First-principles data

Task: estimate the r2SCAN result for orthorhombic W₂B₃ (Imm2, orthorhombic).
Answer: volume 9.7 Å³/atom

Task: estimate the PET-OMat-S (machine-learned potential) result for Nb4B2SnGe (P-6m2) (remark: without LO-TO splitting).
Answer: maximum zone-center phonon frequency (no LO-TO splitting) 626 1/cm

Task: estimate the PET-OMat-S (machine-learned potential) result for monoclinic Au₄Cd₄Ti₃Zr₅ (Pm, monoclinic).
Answer: enthalpy of formation -0.27 eV per atom

Q: What does AM05 give for a neutral missing As atom in orthorhombic Ga₄PAs₂Sb (Amm2, orthorhombic) (32-atom supercell, referenced to the pure elements) (remark: doubtful: it includes the strain energy of another functional's geometry)?
A: The E_f is 2.33 eV.

Q: What does MVS give for monoclinic SnZrS₃Te (Cm, monoclinic)?
A: The DOS near EF (about ±0.4 eV) is 0.137 states/eV per atom.

Q: What does r2SCAN give for the (100) tetragonal Ru₂LaSi₂N surface (I4/mmm, tetragonal) (4.1-Å-thick slab)?
A: The surface energy per unit area is 1.95 J/m^2.

Task: estimate the HSE06 result for the (110) FeB-type titanium monosilicide surface (6.3-Å-thick slab).
Answer: work function Φ 3.95 eV

Task: estimate the MACE-MPA-0 (machine-learned potential) result for Ag substituting for Pt in Ru2PtCuAl2 (P4/mmm) (1 in 4).
Answer: substitutional energy 1.42 eV

Q: What does HSE06 give for tetragonal CuAgMg₄ (I422, tetragonal)?
A: The DOS near EF (about ±0.2 eV) is 0.281 states/eV per atom.

Q: What does PBEsol give for the (100) tetragonal GaInNa₂Se₄ surface (I4̄, tetragonal) (13.4-Å-thick slab)?
A: The E_vac − E_CBM is 4.33 eV.

Task: estimate the HSE06 result for a neutral missing Pd atom in tetragonal AuPd₂ (I4/mmm, tetragonal) (Pd-rich case, periodic cell with 27 atoms) (remark: doubtful: it includes the strain energy of another functional's geometry).
Answer: E_f 1.34 eV

Task: estimate the HISS result for the (100) monoclinic SnAuAs surface (C2, monoclinic) (10.0-Å-thick slab) (remark: doubtful: it includes the strain energy of another functional's geometry).
Answer: surface energy per unit area 0.60 J/m^2